Computed values

GGA-PBEsol predicts that Sr2TiSnO6 (Fm-3m) (+2% biaxial strain in the (001) plane) has a calculated E_gap of 3.0 eV.
PBE+D3(BJ) gives ZnAl2SiO6 (P-3m1, trigonal) a calculated E_gap of 0.6 eV.
r²SCAN predicts that TaTi3Si4 (Pmmm) (at 4.5 GPa) has a calculated E_gap of 0.0 eV.
GGA-PBEsol predicts that CrBO3 (R-3c, rhombohedral) (non-spin-polarized) has a calculated E_gap of 0.0 eV.
Experiment gives HfO2 (phase not stated) a band gap of 5.8 eV (approximate value). HSE predicts that HfO2 (Pa-3) has a calculated E_gap of 5.5 eV.
GGA-PBE predicts that NaLiAg2In4S8 (C2, monoclinic) (under biaxial strain of +4.5% in the (001) plane) has a calculated E_gap of 1.0 eV.
GGA-PBEsol predicts that Mg2ZnO3 (Pmmm, orthorhombic) (P = 4.5 GPa) has a calculated E_gap of 2.5 eV.
As measured, AlN (wurtzite, P63mc) has a band gap of 6.23 eV. HSE gives AlN (P-6m2) (started as P-6m2) a calculated E_gap of 2.9 eV.
PBE+D3(BJ) predicts that sinoite (Si2N2O) has a calculated E_gap of 5.1 eV.
GGA-PBEsol predicts that Cu3Au-type HfIr3 has a calculated E_gap of 0.0 eV.
Experimentally, P3N5 (amorphous) has an optical gap of 5.1 eV (film, approximate value). PBE0@PBE gives gamma-P3N5 ((001) biaxial strain, ε_∥ = +2.4%, ε_⊥ = 0) a calculated E_gap of 4.8 eV.
Measurements on unstrained Ga0.25Al0.75As (alloy, F-43m) find a band gap of 2.0 eV (300 K, indirect, Schottky barrier photoresponse). HSE06@PBE predicts that GaAl3As4 (Amm2) (+3% uniaxial strain along [100], other dimensions held) has a calculated E_gap of 1.6 eV.